| Compound | Symmetry | System | Functional | Remark | Result |
|---|---|---|---|---|---|
| F-43m GaP containing 7.7×10²⁰ cm⁻³ of Si_Ga defects (3.12% of Ga sites) | - | neutral dopants in a periodic supercell, undoped r2SCAN lattice parameters, without SOC | DFT-r2SCAN | not checked against measurements; the sampled k-points may miss some valleys | Fermi level relative to the conduction band minimum of the undoped host at the same electron concentration with a jellium background 0.216 eV |
| acid attack by aqueous H₃O⁺ on the silicon nitride model cluster SiF₃-NHSiH₃ with hydrolysis of its Si–N bond | - | no additional explicit H2O molecules, 1 mol/L etchant, associative route | PBE0-D3(BJ)/SMD//B3LYP-D4 | this method missed its lab check; the change with temperature is unreliable; with so few waters the barrier may be far off; ωB97M-V's Si-N barriers are far below those from measured etch rates | common logarithm of the transition-state theory (TST) rate per bond per second in 1 molar etchant at 80 °C -0.6; common logarithm of the transition-state theory (TST) rate per bond per second in 1 molar etchant at 160 °C 1.8 |
| W | Im-3m | randomly placed In atoms on W sites, 3.0 per 100 lattice sites | DFT-PBEsol | - | Fermi-level DOS per atom 0.43 states/(eV atom) |
| β-Ga2O3 | C2/m | S on O's site next to interstitial H, on the O site with 3 Ga neighbours at a mean 1.91 Å, net spin 1 μB at charge +2 and 0 μB at charge +1 | HSE06 + one-dimensional multiphonon theory | one charge is never the lowest (negative U); the pair isn't bound at some charges; the host also self-traps holes; the repulsion is overstated; such values missed their lab check badly, and real capture can be far faster | σp (direct multiphonon, 300 K, q = +1) 7e-20 cm²; σp (direct multiphonon, 150 K, q = +1) 2.7e-21 cm²; σp (direct multiphonon, 450 K, q = +1) 3.1e-19 cm²; direct multiphonon hole capture coefficient at 300 K for the defect in charge state +1 4.3e-13 cm³/s; activation energy of the hole capture cross section near 300 K for charge state +1 0.10 eV |
| Si2CN4 | Aea2 | interstitial Ta | r²SCAN with HSE06 band edges + a polaron self-interaction correction | a lower state may be missing; spin-orbit coupling matters here, and is left out; less sure for a partly filled d or f shell; the host's gap may be too narrow | charge-state transition level (0/−) referenced to the VBM 3.02 eV; charge-state transition level (0/−) under the CBM 2.76 eV |
| reaction Ni(tmeda)Cl* → Ni(tmeda)* + Cl* on Al-terminated Ni2Al3(10-11) | - | tmeda: tetramethylethylenediamine | harmonic transition-state theory on r²SCAN+rVV10//rev-vdW-DF2 | the same calculation in rev-vdW-DF2 missed its lab check on barriers | log10 of the forward rate constant in s⁻¹ at 200 °C 9.5; log10 of the forward rate constant in s⁻¹ at 300 °C 10.1; log10 of the forward rate constant in s⁻¹ at 400 °C 10.5; log₁₀(k_−1/s⁻¹), reverse step, per site with θ = 1 for each reacting adsorbate, T = 300 °C 10.8 |
| Al–Cl bond cleavage in surface-bound Al(N(CH₃)₂)2Cl, giving adsorbed Al(N(CH₃)₂)2 and adsorbed Cl, on Al/Cu-terminated η2-CuAl(001) (lattice axes b < c < a) | - | - | harmonic transition-state theory on optB88-vdW//rev-vdW-DF2 | the same calculation in rev-vdW-DF2 missed its lab check on barriers | log10 of the forward rate constant in s⁻¹ at 200 °C 2.4; log10 of the forward rate constant in s⁻¹ at 300 °C 4.2; log10 of the forward rate constant in s⁻¹ at 400 °C 5.6; log₁₀(k_−1/s⁻¹), reverse step, per site with θ = 1 for each reacting adsorbate, T = 300 °C 5.6; log10 of the reactive uptake coefficient per gas-surface collision at T = 300 °C 0.0 |
| isolated Ge adatom on a 1T-HfS₂ monolayer | - | - | r²SCAN+rVV10 | may depend on the cell and k-mesh | d_min(adatom–S) at the saddle point of the lowest-energy hopping path 2.36 Å; elevation above the unadsorbed surface's outermost atom at the activated state of the easiest hop 1.45 Å; Bader charge in the transition state (TS) of the easiest hop 0.88 e; abs(ms) of the adatom from Hirshfeld partitioning, saddle point of the lowest-barrier hop 0.22 μB |
| CoSi | P213 | randomly placed interstitial O atoms, 6.2 per 100 lattice sites, begun with parallel moments | DFT-PBEsol | - | mass density 6.57 g/cm3; ΔV/V0 vs. the defect-free crystal with equal site count (uncertainty ≥ 0.5 percentage points) 6.7 % |
| bcc Mo Σ9 (114)[1-10] symmetric tilt grain boundary, Ru diffusion | - | - | DFT-r2SCAN | this method missed its lab check | migration barrier of the Ru_Mo–V_Mo complex in the [1-10] direction 1.34 eV; migration barrier of the Ru_Mo–V_Mo complex in the [22-1] direction 1.80 eV; Ru interstitial(cy) migration barrier along [1-10] 1.20 eV; Ru interstitial(cy) migration barrier along [22-1] 2.13 eV |
| non-crystalline In-Ga oxide of metal composition In:Ga = 1:1 | - | O atom (bonded to 2 In and 1 Ga; 3.68 Å from the defect) at interstitial H (charge +1; as a hydroxyl; nearest metals In at 2.4 Å, Ga at 2.4 Å, Ga at 2.5 Å, In at 2.6 Å and In at 3.8 Å) | HSE06 on r²SCAN geometries | such values missed their lab check; a learned potential made the glass | nuclear quadrupole coupling constant C_Q of ¹⁷O 5.35 MHz |
| dicobalt hexacarbonyl tert-butylacetylene adsorbed on bare Al(111) | - | coverage 0.91 per nm², intact | r²SCAN+rVV10 | at best metastable, as a reacted form is lower in r2SCAN+rVV10 | change in work function on adsorption (ΔΦ) 0.15 eV |
| non-crystalline In-Zn oxide of metal composition In:Zn = 5:1 | - | In atom (bonded to 5 O; 3.89 Å from the defect) at interstitial H (charge -1; as H on metal; nearest metals In at 1.8 Å, In at 1.9 Å, In at 3.0 Å, In at 3.5 Å and Zn at 3.6 Å) | HSE06 on r²SCAN geometries | such values missed their lab check, which had only other elements; a learned potential made the glass; usually not the lowest form at this charge | indium-115 quadrupolar coupling C_Q 224 MHz |
| O vacancy near the nitrided SiO₂/4H-SiC interface (polar faces) | - | 5.6 Å into the amorphous SiO2 from interface 1, the Si face, (0001), of 4H-SiC against nitrided SiO2, total charge 0, reaction: Si-Si + HF → Si-F + H-Si | DFT-r2SCAN | one path at one site in one model; may include a change elsewhere in the stack; more than one step, with one saddle converged; not checked against measurements | ΔETS vs. neutral site + HF(g) 1.07 eV |
| unsupported 6-cation-layer slab model of the rutile (P42/mnm) TiO₂ (100) surface | - | 2×2 supercell (54 Å²), on top and bottom faces alike 1 sets each of 3 O replaced by 2 N | r²SCAN on r²SCAN+rVV10 geometries | not checked against measurements; these methods wrongly put other TiO2 phases below rutile | relative energy with respect to bulk rutile (P42/mnm) and isolated NH₃ and H₂O molecules at 0 K 662.7 meV per cation |
| cubic Sc₂O₃ | Ia-3 | Al atom occupying a Sc lattice site, Sc site in a shell of 6 O, mean radius 2.12 Å, charge states +1 and 0 with net moments of 1 μB and 0 μB respectively, the +1 state being metastable | DD-r²SCAN | the host itself traps this carrier about as well | charge-state transition level (+/0) referenced to the VBM 0.90 eV; charge-state transition level (+/0) under the CBM 5.81 eV |
| wurtzite-type Zn₀.₆₇Mg₀.₃₃O(0001) capacitor with C-terminated TaC(111) electrodes at zero bias | - | 8-cation-layer film, minority cations ordered in zigzag chains, NaCl-type TaC electrodes strained to the film's lattice, monodomain, sharp interfaces | PBEsol with a finer k-mesh on r²SCAN+rVV10 geometries | the same calculation in HSE06 missed its lab check; a band edge is near the Fermi level in r2SCAN+rVV10, so carriers may spill into the film | electron Schottky barrier height with polarization pointing away from the interface -0.89 eV; conduction-band offset from the electrode Fermi level (P toward the interface) 0.71 eV; p-type SBH (polarization away from the interface) 2.48 eV; hole Schottky barrier height with polarization pointing toward the interface 0.88 eV |
| Si₂Cl₆ on GaN(0001) with 75% of top Ga sites capped by NH₂ and 25% by NH₃ | - | molecularly adsorbed at 0.95 per nm² | r²SCAN+rVV10 | the slab has an unscreened polarization field; at best metastable, as a reacted form is lower in r2SCAN+rVV10 | smallest interatomic distance between non-bonded adsorbate Cl and surface H atoms 2.89 Å; largest-magnitude change in Si-Si bond length on adsorption (signed) 0.030 Å; largest change in Si-Cl bond length on adsorption 0.006 Å |
| step H₂* + Cl* → HCl* + H* on Rh(211) with a preadsorbed Cl coverage of 5.6 nm⁻² | - | in-plane cell area 1.07 nm² | optB88-vdW//rev-vdW-DF2 | the same calculation in rev-vdW-DF2 missed its lab check on clean surfaces' barriers | activation energy Ea (reference: reactants adsorbed separately) 0.80 eV; reverse Ea relative to isolated adsorbed products 0.80 eV |
| 6-coordinate surface site on α-AlF₃(01-12) | - | reaction Al(NMe2)* + F* + HNMe2(g) → Al(NMe2)2* + HF(g) at a top Al atom (originally bonded to 6 F), surface area of 1.92 nm² per cell | r²SCAN+rVV10 | not checked against measurements; a state may be metastable | ΔE_rxn for the ligand-uptake step 1.39 eV |
| periclase (MgO) | - | S atom occupying an O lattice site, charge +3, spin 1/2, about C1 symmetry, nucleus: O with 6 Mg at 2.10 to 2.17 Å, 2.84 Å from the atom with the most spin | PBEsol on HSE06 geometries | this charge is never the stable one | ¹⁷O Fermi contact term -6.70 MHz; anisotropic ¹⁷O hyperfine coupling constant b (A∥ = a + 2b) -14.6 MHz; ¹⁷O quadrupolar coupling constant CQ 1.56 MHz; local spin population from Voronoi analysis 0.094 electrons |
| an extra Ni atom in hydrogenated amorphous silicon carbide (SiC:H) with 42% H | - | charge +1, Fermi level at mid-gap, mean over cells' lowest sites | PBEsol on r²SCAN geometries | not checked against measurements; the glass is a bond-switching model; the glass settled further in some cells | solution energy with bulk nickel as the reference state 2.28 eV; incorporation energy relative to an isolated Ni atom -3.18 eV |
| Si(100)(2×1) with 0.5 ML OH and 0.5 ML H paired on each dimer, with OH confined to one side of the row | - | Al atom (bonded to 3 N, and to O of the surface) of intact adsorbed Al(NMe2)3, adsorption density 0.85 nm⁻² | r²SCAN on r²SCAN+rVV10 geometries | the surface is metastable, as it has a lower form; at best metastable, as a reacted form is lower | ground-state Bader charge of Al 2.43 e; Q_Bader of Al (final state, incl. core-hole charge) 2.78 e; Bader electron gain ΔN of the adsorbate in response to core ionization (overestimates the transferred charge) 0.16 |
| non-crystalline InGaZnO₄ bearing 6.9 surface OH groups per nm² | - | reaction O-H* + InMe2(dmp) → O-InMe(dmp)* + CH4 (first ligand exchange; dmp = 3-dimethylaminopropyl), in-plane supercell area of 1.16 nm² | HSE06-D3(BJ)//r²SCAN+rVV10 | r2SCAN+rVV10 missed its lab check on barriers; one patch of a glass that a learned potential made | Ea (from the adsorbed state) 0.91 eV; TS energy relative to isolated reactants -0.48 eV; E(TS) − E(adsorbed products) 1.86 eV; effective activation barrier E_eff (maximum height of any state above any preceding state, desorption included) 0.91 eV |